Zn9B2N8 (space group P2_13, #198) by an optimally tuned hybrid (PBE-based) -> tuned fraction of short-range exact exchange 18.8 %, spatial spread of the Wannier orbital on which the hybrid functional is tuned 1.60 Å²
KZn2H5 (space group Pnma, #62) by r2SCAN -> volume per atom 14.5 Å³/atom
Ca7Ti6Al5 (space group P-4m2, #115) by r2SCAN -> volume per atom 27.1 Å³/atom
MgGa2TeSe3 (space group P1, #1) by r²SCAN+rVV10 -> bulk modulus K 38 GPa
TlYS2 (space group R-3m, #166) by HSE06+D3 -> calculated smallest direct gap 3.24 eV, bandgap calculated with spin–orbit coupling (SOC) 1.86 eV, ρ_calc 5.95 g/cm3, decomposition energy ΔEd (compound minus competing phases) -25 meV atom⁻¹
GaTeCl (space group Pca21) by HSE06+D3 -> calculated smallest direct gap 3.38 eV, bandgap calculated with spin–orbit coupling (SOC) 3.07 eV, ρ_calc 4.43 g/cm3, decomposition energy ΔEd (compound minus competing phases) 25 meV atom⁻¹; vs experiment: GaTeCl (phase not stated): density 4.17 g/cm³
CdF2·2H2O(110) surface (space group I-4m2, #119) by r²SCAN+rVV10 -> surface energy 0.43 J m-2
TlTaF6 (space group P2/c, #13) by r²SCANh -> E_f -3.23 eV per atom